r2SCAN run on Ag1 F6 Pd2 in P42/mnm, No. 136 finished: DOS effective mass m_d* of the conduction band = 1.6 mₑ, N_C (300 K) = 5.3e+19 cm^-3, energy difference from the first conduction band to the next with the same spin = 0.00 eV, m_h = 4.5 mₑ, valence-band density-of-states effective mass = 8.9 mₑ, valence band effective density of states N_v at 300 K = 6.7e+20 cm^-3
r2SCAN run on F11 Sr1 Tc2 in I4/mcm, No. 140 finished: DOS effective mass m_d* of the conduction band = 19 mₑ, N_C (300 K) = 2.1e+21 cm^-3, energy difference from the first conduction band to the next with the same spin = 0.02 eV, valence-band density-of-states effective mass = 17 mₑ, valence band effective density of states N_v at 300 K = 1.8e+21 cm^-3, splitting between the top valence band and the next same-spin band = 0.00 eV
r²SCAN+U run on manganese orthostannate in Pbam, No. 55 finished: DOS effective mass m_d* of the conduction band = 0.29 mₑ, N_C (300 K) = 3.9e+18 cm^-3, energy difference from the first conduction band to the next with the same spin = 1.97 eV, m_h = 1.9 mₑ, valence-band density-of-states effective mass = 4.6 mₑ, valence band effective density of states N_v at 300 K = 2.5e+20 cm^-3
r2SCAN run on H5 K3 Pd1 in P4/mbm, No. 127 finished: DOS effective mass m_d* of the conduction band = 1.8 mₑ, N_C (300 K) = 6.2e+19 cm^-3, energy offset of the second conduction band from the first = 0.00 eV, m_h = 2.0 mₑ, valence-band density-of-states effective mass = 1.8 mₑ, valence band effective density of states N_v at 300 K = 6e+19 cm^-3
r2SCAN run on Ho3ScO6 in R-3 finished: DOS effective mass m_d* of the conduction band = 0.54 mₑ, N_C (300 K) = 9.9e+18 cm^-3, energy offset of the second conduction band from the first = 0.30 eV, m_h = 5.6 mₑ, valence-band density-of-states effective mass = 11 mₑ, valence band effective density of states N_v at 300 K = 9.3e+20 cm^-3
r2SCAN run on ordered Na1.5Li0.5PbO3 in C2/m, No. 12 finished: DOS effective mass m_d* of the conduction band = 0.35 mₑ, N_C (300 K) = 5.3e+18 cm^-3, energy offset of the second conduction band from the first = 2.61 eV, m_h = 4.0 mₑ, valence-band density-of-states effective mass = 9.9 mₑ, valence band effective density of states N_v at 300 K = 7.8e+20 cm^-3
r²SCAN+rVV10 run on Ag1 Br6 Na1 Sn2 in R3, No. 146 finished: DOS effective mass m_d* of the conduction band = 4.0 mₑ, N_C (300 K) = 2e+20 cm^-3, energy offset of the second conduction band from the first = 0.01 eV, m_h = 0.99 mₑ, valence-band density-of-states effective mass = 0.96 mₑ, valence band effective density of states N_v at 300 K = 2.3e+19 cm^-3
r²SCAN+rVV10 run on C18H24F12N8NiP2 in P-1 finished: DOS effective mass m_d* of the conduction band = 3.4 mₑ, N_C (300 K) = 1.6e+20 cm^-3, energy offset of the second conduction band from the first = 1.05 eV, valence-band density-of-states effective mass = 19 mₑ, valence band effective density of states N_v at 300 K = 2.1e+21 cm^-3, energy separation between the two highest valence bands = 0.16 eV
r²SCAN+U run on Cu1 O24 P6 Ti3 V2 in P1, No. 1 finished: DOS effective mass m_d* of the conduction band = 9.9 mₑ, N_C (300 K) = 7.8e+20 cm^-3, energy difference from the first conduction band to the next with the same spin = 0.35 eV, separation between E_c↑ and E_c↓ = 0.49 eV, valence-band density-of-states effective mass = 14 mₑ, valence band effective density of states N_v at 300 K = 1.3e+21 cm^-3
r²SCAN+U run on Bi1 Mn1 O6 Sr3 in P21/c, No. 14 finished: DOS effective mass m_d* of the conduction band = 1.2 mₑ, N_C (300 K) = 3.4e+19 cm^-3, energy difference from the first conduction band to the next with the same spin = 0.00 eV, m_h = 4.7 mₑ, valence-band density-of-states effective mass = 5.0 mₑ, valence band effective density of states N_v at 300 K = 2.8e+20 cm^-3
r2SCAN run on YMg2Cr3S8 in R-3m finished: DOS effective mass m_d* of the conduction band = 3.7 mₑ, N_C (300 K) = 1.8e+20 cm^-3, energy difference from the first conduction band to the next with the same spin = 0.06 eV, m_h = 3.8 mₑ, valence-band density-of-states effective mass = 9.2 mₑ, valence band effective density of states N_v at 300 K = 7e+20 cm^-3
r²SCAN+rVV10 run on Dy1 Rb3 Te6 Tm2 in C2/m, No. 12 finished: DOS effective mass m_d* of the conduction band = 1.3 mₑ, N_C (300 K) = 3.8e+19 cm^-3, energy offset of the second conduction band from the first = 0.29 eV, m_h = 0.51 mₑ, valence-band density-of-states effective mass = 1.1 mₑ, valence band effective density of states N_v at 300 K = 2.7e+19 cm^-3
r2SCAN run on B2 Gd1 Na3 O6 in P21/c, No. 14 finished: DOS effective mass m_d* of the conduction band = 0.65 mₑ, N_C (300 K) = 1.3e+19 cm^-3, energy difference from the first conduction band to the next with the same spin = 0.12 eV, separation between E_c↑ and E_c↓ = 0.00 eV, m_h = 3.8 mₑ, valence-band density-of-states effective mass = 3.3 mₑ
r²SCAN+rVV10 run on Li3TeSe3Cl in R3m finished: DOS effective mass m_d* of the conduction band = 0.71 mₑ, N_C (300 K) = 1.5e+19 cm^-3, energy offset of the second conduction band from the first = 0.80 eV, m_h = 1.2 mₑ, valence-band density-of-states effective mass = 1.2 mₑ, valence band effective density of states N_v at 300 K = 3.3e+19 cm^-3
r²SCAN+rVV10 run on Br4 Eu1 Ra1 in C2/c, No. 15 finished: DOS effective mass m_d* of the conduction band = 2.3 mₑ, N_C (300 K) = 8.8e+19 cm^-3, energy difference from the first conduction band to the next with the same spin = 1.30 eV, separation between E_c↑ and E_c↓ = 0.84 eV, valence-band density-of-states effective mass = 32 mₑ, valence band effective density of states N_v at 300 K = 4.4e+21 cm^-3
r2SCAN run on barium hydroxide bromide in P63mc, No. 186 finished: DOS effective mass m_d* of the conduction band = 0.39 mₑ, N_C (300 K) = 6e+18 cm^-3, energy offset of the second conduction band from the first = 0.56 eV, m_h = 5.8 mₑ, valence-band density-of-states effective mass = 21 mₑ, valence band effective density of states N_v at 300 K = 2.3e+21 cm^-3
r²SCAN+rVV10 run on C3H10Cl2N2Pd in Pbcm, No. 57 finished: DOS effective mass m_d* of the conduction band = 2.5 mₑ, N_C (300 K) = 1e+20 cm^-3, energy offset of the second conduction band from the first = 0.00 eV, m_h = 1.5 mₑ, valence-band density-of-states effective mass = 4.9 mₑ, valence band effective density of states N_v at 300 K = 2.7e+20 cm^-3
r2SCAN run on Am2 O7 Sc1 Ta1 in Imma, No. 74 finished: DOS effective mass m_d* of the conduction band = 7.6 mₑ, N_C (300 K) = 5.2e+20 cm^-3, energy difference from the first conduction band to the next with the same spin = 0.01 eV, separation between E_c↑ and E_c↓ = 1.61 eV, m_h = 2.0 mₑ, valence-band density-of-states effective mass = 1.3 mₑ
r²SCAN+rVV10 run on Cl3 Cu1 Mg1 in P21/m, No. 11 finished: DOS effective mass m_d* of the conduction band = 0.37 mₑ, N_C (300 K) = 5.7e+18 cm^-3, energy offset of the second conduction band from the first = 1.15 eV, m_h = 3.4 mₑ, valence-band density-of-states effective mass = 4.7 mₑ, valence band effective density of states N_v at 300 K = 2.6e+20 cm^-3
r²SCAN+U run on Br2 F2 K2 Mn1 in I4/mmm, No. 139 finished: DOS effective mass m_d* of the conduction band = 0.44 mₑ, N_C (300 K) = 7.4e+18 cm^-3, energy difference from the first conduction band to the next with the same spin = 0.41 eV, m_h = 2.9 mₑ, valence-band density-of-states effective mass = 3.1 mₑ, valence band effective density of states N_v at 300 K = 1.4e+20 cm^-3
r²SCAN+U+rVV10 run on Br6 K3 V1 in R-3c, No. 167 finished: DOS effective mass m_d* of the conduction band = 16 mₑ, N_C (300 K) = 1.7e+21 cm^-3, energy difference from the first conduction band to the next with the same spin = 1.21 eV, m_h = 35 mₑ, valence-band density-of-states effective mass = 22 mₑ, valence band effective density of states N_v at 300 K = 2.6e+21 cm^-3
r²SCAN+rVV10 run on Cd1 Cl6 Na1 Tl1 in P-31c, No. 163 finished: DOS effective mass m_d* of the conduction band = 0.80 mₑ, N_C (300 K) = 1.8e+19 cm^-3, energy offset of the second conduction band from the first = 0.18 eV, m_h = 9.9 mₑ, valence-band density-of-states effective mass = 20 mₑ, valence band effective density of states N_v at 300 K = 2.3e+21 cm^-3
r2SCAN run on Cu2 Gd1 Nd1 O2 S2 in P4mm, No. 99 finished: DOS effective mass m_d* of the conduction band = 0.40 mₑ, N_C (300 K) = 6.3e+18 cm^-3, energy difference from the first conduction band to the next with the same spin = 0.33 eV, m_h = 1.3 mₑ, valence-band density-of-states effective mass = 2.7 mₑ, valence band effective density of states N_v at 300 K = 1.1e+20 cm^-3
r2SCAN run on forsterite (Mg2SiO4) in Pnma finished: DOS effective mass m_d* of the conduction band = 0.43 mₑ, N_C (300 K) = 7e+18 cm^-3, energy offset of the second conduction band from the first = 1.52 eV, m_h = 2.5 mₑ, valence-band density-of-states effective mass = 2.6 mₑ, valence band effective density of states N_v at 300 K = 1.1e+20 cm^-3
r²SCAN+U run on F5 Fe4 O3 in Imm2, No. 44 finished: DOS effective mass m_d* of the conduction band = 18 mₑ, N_C (300 K) = 1.9e+21 cm^-3, energy difference from the first conduction band to the next with the same spin = 0.18 eV, separation between E_c↑ and E_c↓ = 0.12 eV, m_h = 12 mₑ, valence-band density-of-states effective mass = 13 mₑ
r2SCAN run on Ag2 Mn1 O6 Tl2 in C2/m, No. 12 finished: DOS effective mass m_d* of the conduction band = 0.49 mₑ, N_C (300 K) = 8.5e+18 cm^-3, energy difference from the first conduction band to the next with the same spin = 0.90 eV, m_h = 2.0 mₑ, valence-band density-of-states effective mass = 3.1 mₑ, valence band effective density of states N_v at 300 K = 1.3e+20 cm^-3
r2SCAN run on potassium aluminum hydroxycarbonate in Cmcm, No. 63 finished: DOS effective mass m_d* of the conduction band = 0.62 mₑ, N_C (300 K) = 1.2e+19 cm^-3, energy offset of the second conduction band from the first = 0.52 eV, m_h = 5.0 mₑ, valence-band density-of-states effective mass = 4.7 mₑ, valence band effective density of states N_v at 300 K = 2.5e+20 cm^-3
r²SCAN+U run on Cr3 Mn3 O8 in C2/m, No. 12 finished: DOS effective mass m_d* of the conduction band = 2.1 mₑ, N_C (300 K) = 7.7e+19 cm^-3, energy difference from the first conduction band to the next with the same spin = 1.46 eV, separation between E_c↑ and E_c↓ = 1.31 eV, m_h = 2.2 mₑ, valence-band density-of-states effective mass = 2.5 mₑ
r²SCAN+rVV10 run on C19H16N4O in Cc, No. 9 finished: DOS effective mass m_d* of the conduction band = 9.3 mₑ, N_C (300 K) = 7.1e+20 cm^-3, energy offset of the second conduction band from the first = 0.00 eV, m_h = 7.8 mₑ, valence-band density-of-states effective mass = 7.2 mₑ, valence band effective density of states N_v at 300 K = 4.9e+20 cm^-3
r²SCAN+U+rVV10 run on Cl6 Cs1 Sn1 Ti1 in C2, No. 5 finished: DOS effective mass m_d* of the conduction band = 7.7 mₑ, N_C (300 K) = 5.4e+20 cm^-3, energy difference from the first conduction band to the next with the same spin = 0.04 eV, separation between E_c↑ and E_c↓ = 0.65 eV, m_h = 9.9 mₑ, valence-band density-of-states effective mass = 5.7 mₑ
r2SCAN run on La4 O9 Sr3 in Cc, No. 9 finished: DOS effective mass m_d* of the conduction band = 2.5 mₑ, N_C (300 K) = 1e+20 cm^-3, energy offset of the second conduction band from the first = 0.01 eV, m_h = 3.8 mₑ, valence-band density-of-states effective mass = 5.8 mₑ, valence band effective density of states N_v at 300 K = 3.5e+20 cm^-3
r2SCAN run on Cs2HgOsF6 in C2/m finished: DOS effective mass m_d* of the conduction band = 22 mₑ, N_C (300 K) = 2.7e+21 cm^-3, energy difference from the first conduction band to the next with the same spin = 0.00 eV, separation between E_c↑ and E_c↓ = 1.99 eV, valence-band density-of-states effective mass = 18 mₑ, valence band effective density of states N_v at 300 K = 1.9e+21 cm^-3